Simulation summary

| formula | system | functional | remark | result |
|---|---|---|---|---|
| step CH3OH* → CH2OH* + H* on DMPD-precovered Ru(0001) (1.3 DMPD/nm²) | 1.59 nm² cell, dmpd: 2,4-dimethylpentadienyl | harmonic transition-state theory on optB88-vdW//rev-vdW-DF2 | the same calculation in rev-vdW-DF2 missed its lab check on clean surfaces' barriers | log10 kf(200 °C) in s⁻¹ 5.3; log10 kf(300 °C) in s⁻¹ 6.5; log10 kf(400 °C) in s⁻¹ 7.3; log10 of the site-normalized backward rate constant in s⁻¹ at unit coverages, 300 °C 4.5 |
| bare Al(111) | Co atom (in C12H10Co2O6; bonded to 5 C and Co, and to Al of the surface; one of 2 alike) of reacted dicobalt hexacarbonyl tert-butylacetylene (rearranged), coverage 0.91 per nm² | r2SCAN ΔSCF on r2SCAN+rVV10 geometries | its lab check passed, but had no case like this; its calibration, in a metal, may not carry over; other products may be lower; less sure for a transition metal in a compound | Co 2p3/2 core-level binding energy relative to EF (calibrated against one experimental peak) 780.13 eV |
| GaN(10-10) passivated with one NH2 group per top-layer Ga and one H atom per top-layer N | reaction N-H* + TiCl4 → N-TiCl3* + HCl (first ligand exchange), 0.99 nm² cell | transition-state theory on HSE06-D3(BJ)//r2SCAN+rVV10 | r2SCAN+rVV10 missed its lab check on barriers; a higher saddle may lie on the way; the products lie above the transition state; this method's largest rise lies between other states | log10 of the rate constant (s⁻¹) for reaction from the adsorbed state at 100 °C 0.6; log10 of the rate constant (s⁻¹) for reaction from the adsorbed state at 200 °C 3.0; log10 of the rate constant (s⁻¹) for reaction from the adsorbed state at 300 °C 4.6; log10 of the rate constant (s⁻¹) for reaction from the adsorbed state at 400 °C 5.7 |
| α-cristobalite SiO2(101) surface with 4.9 single silanol groups per nm² | Al atom (in CH3AlClO3; bonded to C and Cl, and to 2 O of the surface) of the adsorbed product of the step O-AlMeCl* + O3 → O-AlCl(CH2-OOOH)* (earlier: AlMe2Cl monomer binds at O-H and loses Me as CH4), coverage 0.61 per nm² | HSE06 ΔSCF on r2SCAN+rVV10 geometries | not checked against measurements; the product may have lower forms | Al 2p3/2 binding energy shift relative to Al bonded to 2 C and Cl in gas-phase AlMe2Cl -0.23 eV |
| clean (111)-oriented Cu2O surface | Si atom (in Cl2HSi; bonded to H and 2 Cl, and to O of the surface) of reacted SiHCl3 (split into Cl2HSi (on Cu and O) and Cl (on Cu)), coverage 0.81 per nm² | r2SCAN on r2SCAN+rVV10 geometries | another termination may be more stable; the surface is metastable, as it has a lower form; includes a rearrangement of the slab; other products may be lower | ground-state Bader charge of Si 2.88 e |
| an O vacancy in amorphous In-W-Zn oxide (In:W:Zn = 3:1:2) | - | DD-PBE0 | a learned potential made the glass; not checked against measurements | site-to-site standard deviation of the minimum single-hop vacancy migration barrier, q = +2 0.31 eV |
| CH2CHCH(CH2)O(ads) → CH2CHCHCH2(ads) + O(ads) on the Ir(100) surface | - | rev-vdW-DF2 | not checked against measurements | energy of reaction with all species adsorbed separately -0.58 eV |
| H at the Σ3 (112)[1-10] symmetric tilt grain boundary (coherent twin) in bcc W | interstitial, 8.13 solute atoms per nm² | PBEsol + Landauer transport | the same calculation in r2SCAN missed its lab check on pure metals' clean boundaries; may not be converged | excess specific resistance relative to the clean boundary 0.053 fΩ m²; specific resistance 1.02 fΩ m²; average reflection probability R 48.3 %; area-normalised Landauer conductance, G/A 0.4755 ×10¹⁵ S/m² |
| aqueous Ga-N scission with OH⁻ as the etching species (GaF2(H2O)-NHGa(OH)2(H2O) cluster for GaN) | 3 further explicit waters, etchant at 1 mol/L, hydrolysis | LC-ωPBE-D3(BJ)/SMD//B3LYP-D4 | this method missed its lab check; the metal has fewer neighbors than in many solids, so may react far more easily than its film; the metal may hold too few waters; ωB97M-V's barriers on metals are below measured ones; forms with a further bridge, which can be much lower, were left out | Gibbs energy of activation at 25 °C taken as the largest increase from the reactants or any preceding minimum 53.0 kJ mol⁻¹; log10 of the Eyring rate constant per bond (s⁻¹) at 25 °C and 1 M etchant 3.5 |
| the aqueous cleavage of the Ge-H bond of Ge(SiH3)3-H (a cluster model of SiGe) by OH⁻ with N(CH3)4⁺ | 3 further explicit waters, etchant at 1 mol/L, its parts already together, direct path with no adduct | PBE0-D3(BJ)/SMD//B3LYP-D4 | this method missed its lab check; the change with temperature is unreliable; rough, as its top isn't a saddle; ωB97M-V's barriers for Ge and SiGe are far above those from measured etch rates | base-10 logarithm of the per-bond Eyring rate in s⁻¹ at 80 °C and a pre-associated etchant concentration of 1 mol L⁻¹ -6.5 |
| cubic SiC (3C, F-43m) with 3.12% of the carbon atoms replaced by selenium (1.5×10²¹ cm⁻³) | periodic array of neutral dopants, at the undoped r2SCAN lattice, no spin-orbit coupling | r2SCAN | not checked against measurements; the mass is rough, as the band is strongly mixed | band velocity renormalization v/v_undoped at the Fermi surface (corrected for Brillouin-zone folding) 1 |
| hydroxylated rutile SnO2(110), with 4.7 terminal OH and 4.7 bridging OH per nm² | ordered monolayer of the aminosilane C22H49NSi (O-H* + R-SiMe2(NMe2) → O-SiMe2R* + HNMe2, R = octadecyl), 2.33 molecules per nm², 1 per cell | r2SCAN+rVV10 on rev-vdW-DF2 geometries | not checked against measurements; sensitive to the slab's thickness | ΔE_rxn per molecule (vs uncoated surface + gas, negative if favourable) -2.02 eV |
| monoclinic zirconia | tungsten at an interstitial site (W_i) | HSE06 | a lower state may be missing; spin-orbit coupling matters here, and is left out; less sure for a partly filled d or f shell; the host's gap may be too narrow; this method missed its lab check | (0/2-) charge transition level above the VBM 4.87 eV; (0/2-) charge transition level below the CBM 0.42 eV |
| the reaction AlCl3* → AlCl2* + Cl* on Co(0001) | - | harmonic transition-state theory on RPBE//rev-vdW-DF2 | it probably has a faster way to split; an earlier saddle may be higher; a reactant or product has no intact minimum | log10 of the site-normalized backward rate constant in s⁻¹ at unit coverages, 300 °C 10.4 |
| Si2Cl6 adsorbed on Si-terminated IrSi(011) (axes b < a < c) precovered with 2.5 CH2CHCH2 per nm² | 1.57 nm² cell | r2SCAN+rVV10//rev-vdW-DF2 | the same calculation in rev-vdW-DF2 missed its lab check on clean surfaces | energy of adsorption (negative = exothermic) -0.57 eV; adsorption energy penalty vs. the clean surface (positive = weaker binding) 0.09 eV |
| intermediate of the gas-phase reaction CoCp2 + Si(OH)3(Si(OH)3) → Co(Si(OH)3)Cp + Si(OH)3(cyclo[CHCHCHCHCH]) | doublet, whose only reacting bonds are the old Co-C and the new Co-Si; second reactant: a molecular model of an oxygen vacancy, which is an Si-Si bond; surface modeled: silica | ωB97X-D3(BJ) | - | cobalt–carbon distance for the bond that the reaction cleaves 2.04 angstrom; Mayer bond index of the Co-C bond that the reaction cleaves 1.40; scissile Si–Si bond distance 2.90 angstrom; Mayer BO for the Si-Si bond that undergoes cleavage 0.14; Co-Si bond distance (bond that forms during the reaction) 2.23 angstrom; Mayer bond order (MBO) of the Co–Si bond created during the reaction 0.79 |